Compound & Symmetry & Theory & Mean Bader basin volume (Si) [Å³] & Mean Bader basin volume (C) [Å³] & Mean Bader basin volume (H) [Å³] & Mean Bader basin volume (S) [Å³] \\
\hline
C$_{13}$H$_{22}$SSi$_2$ & P$\bar{1}$ & r2SCAN+rVV10 & 4.4 & 14.4 & 7.1 & 26.4 \\